O vacancy with added H near the amorphous Hf0.5Zr0.5O2/amorphous SiO2 interface, 1.2 Å deep in a-Hf0.5Zr0.5O2, measured from interface 1 by HSE06 hybrid DFT (remark: one site in one model; the passivant doesn't stay bonded at the defect; includes a wider rearrangement of the stack; this method missed its lab check) => trap energy ET − EV for the +3/+1 transition, with respect to the a-Hf0.5Zr0.5O2 valence band 3.16 eV